{"compound": "Cu", "space_group": "Fm-3m, cubic", "system": "chromium replacing copper at the intrinsic stacking fault on the (111) plane", "method": "DFT-r2SCAN", "magnetic moment of Cr at the site nearest the fault plane [Bohr magnetons]": 3.41, "magnetic moment of Cr far from the fault [Bohr magnetons]": 3.39}